DFT results

Crystal, Symmetry, Case, Theory, Remark, Result
CuNbTe2, P2_1/m, -, r²SCAN, -, heat of formation -0.40 eV per atom
(101) Y6PdTe2 surface, Pnma, "top layer Y, then Y and Y", r2SCAN+rVV10, -, surface energy 1.06 J/m²
Ga4SnO7, Pmn2_1, In(Sn), DD-RSH-CAM, -, ε(+1/0) − E_v 1.68 eV; E_c − ε(+1/0) 3.49 eV; ε(0/-1) − E_v 3.07 eV; E_c − ε(0/-1) 2.10 eV
CdZn3Se4, P-4m2, "V(Zn), site 2f at 0.5 0.5 0.26", r2SCAN+rVV10 with HSE06 band edges, further charges may be stable, ZPL (e⁻ capture at q = -1) 1.24 eV
Ca2ZrO4, Pbam, Li(Ca), r2SCAN with HSE06 band edges, further charges may be stable, "ZPL (e⁻ capture at q = 0) 4.54 eV; lattice relaxation energy for electron capture by the 0 charge state 1.28 eV; ⟨ħω⟩ (e⁻ capture, initial q = 0) 51 meV; S (Huang–Rhys, lower bound) for e⁻ capture at q = 0 25.4; classical electron capture barrier for charge state 0 2.06 eV; emission peak energy for radiative electron capture in charge state 0 3.26 eV"
In0.967B0.033N, P63mc, random alloy, r²SCAN, -, average In–N bond length 2.16 Å; average B–N bond length 1.67 Å
B1 YN, -, excess electron self-trapped as a small polaron, r²SCAN, no self-trapped carrier was found, E_trap 0.00 eV
PtIn6Ge2O9, Fm-3m, small hole polaron, r²SCAN, -, E_trap 0.28 eV; energy level above the valence band maximum 0.67 eV; strain energy of the distorted lattice 0.39 eV